Compound & Space group & System & Method & Result \\
\hline
ZrTeO$_4$F$_2$ & Pmmm, #47 & fixed ZrWO$_4$F$_2$ cell & GGA-PBE & average nearest-neighbor distance ⟨d$_{NN}$⟩ 1.943 angstrom; average distance from the Te site to its 6 nearest neighbors 1.957 angstrom \\
ordered Sn$_{0.25}$Si$_{0.75}$ & P2$_1$/m, #11 & fixed GeSi$_3$ cell & GGA-PBEsol & average nearest-neighbor distance ⟨d$_{NN}$⟩ 2.335 angstrom; average distance from the Sn site to its 4 nearest neighbors 2.559 angstrom \\
MgZnO2 & P-6m2 & +1.6% uniaxial strain along [0001], other dimensions held & GGA-PBEsol & average nearest-neighbor distance ⟨d$_{NN}$⟩ 2.006 angstrom; minimum first-shell coordination distance d$_{min}$ of O 2.006 angstrom; longest O bond length in the first coordination shell 2.175 angstrom \\
Ga2AsBi & P-4m2 & -2.25% biaxial strain in the (110) plane, other dimensions held & GGA-PBE & average nearest-neighbor distance ⟨d$_{NN}$⟩ 2.564 angstrom; minimum first-shell coordination distance d$_{min}$ of Bi 2.693 angstrom; longest Bi bond length in the first coordination shell 2.693 angstrom \\
Hf3Ti2MoN6 & Pm & -2.4% biaxial strain in the (010) plane, other dimensions held & r²SCAN & average nearest-neighbor distance ⟨d$_{NN}$⟩ 2.112 angstrom; minimum first-shell coordination distance d$_{min}$ of N 1.998 angstrom; longest N bond length in the first coordination shell 2.250 angstrom \\
Ni4AgAuSn2 & P4/mmm & +1.5% biaxial strain in the (001) plane, other dimensions held & GGA-PBE & average nearest-neighbor distance ⟨d$_{NN}$⟩ 2.707 angstrom; minimum first-shell coordination distance d$_{min}$ of Ni 2.703 angstrom; longest Ni bond length in the first coordination shell 2.718 angstrom \\
Ge$_5$Si$_7$ & P3m1, #156 & +2% axial strain along [1-100] at fixed cross-section & GGA-PBEsol & average nearest-neighbor distance ⟨d$_{NN}$⟩ 2.399 angstrom; minimum first-shell coordination distance d$_{min}$ of Si 2.375 angstrom; longest Si bond length in the first coordination shell 2.425 angstrom \\
SnTe & - & ultrathin sheet, uniaxial ΔL/L$_0$ = -0.75% along the in-plane direction orthogonal to a shortest lattice vector & GGA-PBEsol & average nearest-neighbor distance ⟨d$_{NN}$⟩ 2.886 angstrom; distance between the outermost atomic planes 3.139 angstrom; minimum first-shell coordination distance d$_{min}$ of Sn 2.886 angstrom; longest Sn bond length in the first coordination shell 3.170 angstrom; transverse in-plane strain ε$_{trans}$ 0.416 % \\
Cu2O & Pn-3m & +2.4% biaxial strain in the (111) plane, other dimensions held & GGA-PBE & average nearest-neighbor distance ⟨d$_{NN}$⟩ 1.894 angstrom; minimum first-shell coordination distance d$_{min}$ of Cu 1.891 angstrom; longest Cu bond length in the first coordination shell 1.897 angstrom \\
WSe$_2$ & P6$_3$/mmc, #194 & fixed WS$_2$ cell & PBE+D3(BJ) & average nearest-neighbor distance ⟨d$_{NN}$⟩ 2.500 angstrom; average distance from the Se site to its 3 nearest neighbors 2.500 angstrom \\
InS & R3m, #160 & fixed InSe cell & r²SCAN+D3(BJ) & average nearest-neighbor distance ⟨d$_{NN}$⟩ 2.566 angstrom; average distance from the S site to its 3 nearest neighbors 2.566 angstrom \\
GeSSe & - & ultrathin sheet, both in-plane lattice constants changed by +1% & GGA-PBEsol & average nearest-neighbor distance ⟨d$_{NN}$⟩ 2.474 angstrom; distance between the outermost atomic planes 2.878 angstrom; minimum first-shell coordination distance d$_{min}$ of Ge 2.446 angstrom; longest Ge bond length in the first coordination shell 2.530 angstrom \\
ordered Cd$_{0.2}$Zn$_{0.8}$S$_{0.8}$Te$_{0.2}$ & R3m, #160 & (0001) in-plane biaxial strain of +2%, no out-of-plane cell relaxation & GGA-PBE & average nearest-neighbor distance ⟨d$_{NN}$⟩ 2.430 angstrom; minimum first-shell coordination distance d$_{min}$ of Zn 2.363 angstrom; longest Zn bond length in the first coordination shell 2.682 angstrom \\
ordered Ta$_{0.5}$Nb$_{0.5}$SSe & - & ultrathin sheet, uniaxially strained by +2% along a shortest lattice vector, transverse dimensions unchanged & GGA-PBEsol & average nearest-neighbor distance ⟨d$_{NN}$⟩ 2.501 angstrom; distance between the outermost atomic planes 3.367 angstrom; minimum first-shell coordination distance d$_{min}$ of Ta 2.451 angstrom; longest Ta bond length in the first coordination shell 2.590 angstrom \\
CuAu-ordered Ga$_{0.5}$Al$_{0.5}$As & - & (001) in-plane biaxial strain of -1.5%, no out-of-plane cell relaxation & GGA-PBE & average nearest-neighbor distance ⟨d$_{NN}$⟩ 2.459 angstrom; minimum first-shell coordination distance d$_{min}$ of As 2.457 angstrom; longest As bond length in the first coordination shell 2.466 angstrom \\
Cd$_3$Se$_2$Te & Cmc2$_1$, #36 & (010) in-plane biaxial strain of +2%, no out-of-plane cell relaxation & GGA-PBEsol & average nearest-neighbor distance ⟨d$_{NN}$⟩ 2.699 angstrom; minimum first-shell coordination distance d$_{min}$ of Cd 2.672 angstrom; longest Cd bond length in the first coordination shell 2.841 angstrom \\
Li2InFeO4 & I-4m2 & +1.2% shear strain between [100] and [001] & LDA & average nearest-neighbor distance ⟨d$_{NN}$⟩ 2.000 angstrom; minimum first-shell coordination distance d$_{min}$ of Li 2.046 angstrom; longest Li bond length in the first coordination shell 2.244 angstrom \\
Co$_2$CuAl$_2$ & R3m, #160 & fixed Ag$_2$CuAl$_2$ cell & GGA-PBEsol & average nearest-neighbor distance ⟨d$_{NN}$⟩ 2.584 angstrom; average distance from the Co site to its 12 nearest neighbors 2.700 angstrom \\
HfWO5 & Amm2 & on the lattice of TiWO5 & GGA-PBEsol & average nearest-neighbor distance ⟨d$_{NN}$⟩ 1.879 angstrom; average distance from the Hf site to its 5 nearest neighbors 1.960 angstrom \\
Hg$_2$Cd & I4/mmm, #139 & fixed Hf$_2$Cd cell & GGA-PBE & average nearest-neighbor distance ⟨d$_{NN}$⟩ 3.100 angstrom; average distance from the Hg site to its 12 nearest neighbors 3.157 angstrom \\
LaBiFe2O6 & R3 & +2% biaxial strain in the (0001) plane, other dimensions held & GGA-PBE & average nearest-neighbor distance ⟨d$_{NN}$⟩ 2.063 angstrom; minimum first-shell coordination distance d$_{min}$ of Fe 1.949 angstrom; longest Fe bond length in the first coordination shell 2.212 angstrom \\
MoP$_2$ & C2/m, #12 & [010]–[001] shear strain: +2.25% & GGA-PBE & average nearest-neighbor distance ⟨d$_{NN}$⟩ 2.399 angstrom; minimum first-shell coordination distance d$_{min}$ of Mo 2.473 angstrom; longest Mo bond length in the first coordination shell 3.167 angstrom \\
In$_2$AlN$_3$ & P3m1, #156 & (0001) in-plane biaxial strain of +2%, no out-of-plane cell relaxation & GGA-PBE & average nearest-neighbor distance ⟨d$_{NN}$⟩ 2.058 angstrom; minimum first-shell coordination distance d$_{min}$ of Al 1.897 angstrom; longest Al bond length in the first coordination shell 2.079 angstrom \\
thiospinel NiCo$_2$S$_4$ & - & +3% axial strain along [001] at fixed cross-section & GGA-PBEsol & average nearest-neighbor distance ⟨d$_{NN}$⟩ 2.184 angstrom; minimum first-shell coordination distance d$_{min}$ of Co 2.230 angstrom; longest Co bond length in the first coordination shell 2.252 angstrom \\